Computed values

[ωB97M-V//ωB97X-D3(BJ)] gas-phase dissociation AlMe2(OSiH3)⁻ → AlMe(OSiH3)⁻ + CH3 (remark: not checked against measurements): E_diss at 0 K = 2.31 eV
[ωB97M-V//ωB97X-D3(BJ)] gas-phase reaction AsH2Cl⁻ → AsH2⁻ + Cl (remark: not checked against measurements): E_diss at 0 K = 2.81 eV
[ωB97M-V//ωB97X-D3(BJ)] the gas-phase dissociation NbBr2⁺ → NbBr⁺ + Br (remark: not checked against measurements): E_diss at 0 K = 3.44 eV
[ωB97M-V//ωB97X-D3(BJ)] gas-phase dissociation Ni(CO)(PMe3)⁺ → Ni(PMe3) + CO⁺ (remark: not checked against measurements; the double hybrid and the other functionals disagree; a ground state's spin is unsure): E_diss at 0 K = 10.34 eV
[ωB97M-V//ωB97X-D3(BJ)] gas-phase dissociation GeMe(CF3)⁺ → GeMe⁺ + CF3 (remark: not checked against measurements): E_diss at 0 K = 0.89 eV
[ωB97M-V//ωB97X-D3(BJ)] formation of the Ru(C4H6)⁻ product ion from gas-phase Ru(C4H6)(CO)⁻ by CO loss, ligand: butadiene (remark: not checked against measurements): E_diss at 0 K = 2.66 eV
[ωB97M-V//ωB97X-D3(BJ)] gas-phase F-loss channel [FeF3]⁺ → [FeF2]⁺ + F (remark: not checked against measurements): E_diss at 0 K = 1.56 eV
[ωB97M-V//ωB97X-D3(BJ)] gas-phase formation of SH⁺ from V(SH)⁺ by elimination of atomic V (remark: not checked against measurements; a ground state's spin is unsure): E_diss at 0 K = 6.51 eV
[ωB97M-V//ωB97X-D3(BJ)] the gas-phase dissociation Ni(CO)3(PF3)⁺ → Ni(CO)2(PF3)⁺ + CO (remark: not checked against measurements; far from the other functionals; the double hybrid and the other functionals disagree): E_diss at 0 K = 0.83 eV
[ωB97M-V//ωB97X-D3(BJ)] the gas-phase dissociation PHCl⁺ → PH + Cl⁺ (remark: not checked against measurements): E_diss at 0 K = 7.44 eV
[ωB97M-V//ωB97X-D3(BJ)] gas-phase dissociation SiF3(OiPr)⁻ → SiF2(OiPr)⁻ + F (remark: not checked against measurements; the ion is at best metastable; a dipole-bound anion wouldn't show in this basis): E_diss at 0 K = 4.15 eV
[ωB97M-V//ωB97X-D3(BJ)] gas-phase dissociation Al(MeCp)Me⁺ → Al(MeCp) + CH3⁺ (remark: not checked against measurements): E_diss at 0 K = 5.88 eV
[ωB97M-V//ωB97X-D3(BJ)] the gas-phase dissociation GeCl2(OtBu)⁻ → GeCl2⁻ + OtBu (remark: not checked against measurements): E_diss at 0 K = 3.76 eV
[ωB97M-V//ωB97X-D3(BJ)] gas-phase dissociation ZrF3(NMe2)⁺ → ZrF3 + NMe2⁺ (remark: not checked against measurements; a ground state's spin is unsure; the ion is taken intact, though it has a lower isomer): E_diss at 0 K = 4.21 eV
[ωB97M-V//ωB97X-D3(BJ)] gas-phase dissociation MoCp2F2⁻ (rearranged) → MoCp2F + F⁻ (remark: not checked against measurements): E_diss at 0 K = 1.70 eV
[ωB97M-V//ωB97X-D3(BJ)] the gas-phase dissociation AlMe(NH3)⁺ → AlMe + NH3⁺ (remark: not checked against measurements): E_diss at 0 K = 4.19 eV
[ωB97M-V//ωB97X-D3(BJ)] gas-phase dissociation MgH(OiPr)⁻ → MgH⁻ + OiPr (remark: not checked against measurements): E_diss at 0 K = 3.51 eV
[ωB97M-V//ωB97X-D3(BJ)] reaction ZrHF2⁺(g) → ZrHF(g) + F⁺(g) (remark: not checked against measurements): E_diss at 0 K = 16.68 eV
[ωB97M-V//ωB97X-D3(BJ)] gas-phase dissociation Ni(PMe3)⁺ → Ni + PMe3⁺ (remark: not checked against measurements; unsure, as CCSD(T) disagrees; the double hybrid and the other functionals disagree): E_diss at 0 K = 3.64 eV
[ωB97M-V//ωB97X-D3(BJ)] gas-phase dissociation B(CF3)2⁺ (rearranged) → B(CF3)⁺ + CF3 (remark: not checked against measurements): E_diss at 0 K = 7.91 eV
[ωB97M-V//ωB97X-D3(BJ)] gas-phase dissociation MeCN⁺ → CN⁺ + CH3, parent molecule: acetonitrile (remark: not checked against measurements): E_diss at 0 K = 7.51 eV
[ωB97M-V//ωB97X-D3(BJ)] gas-phase dissociation HfCl4(NMe3)⁻ → HfCl3(NMe3)⁻ + Cl (remark: not checked against measurements): E_diss at 0 K = 5.22 eV
[ωB97M-V//ωB97X-D3(BJ)] reaction POCl3⁺(g) → PCl3(g) + O⁺(g) (remark: not checked against measurements): E_diss at 0 K = 7.96 eV
[ωB97M-V//ωB97X-D3(BJ)] the gas-phase dissociation SnBr4⁺ → SnBr3 + Br⁺ (remark: not checked against measurements): E_diss at 0 K = 4.32 eV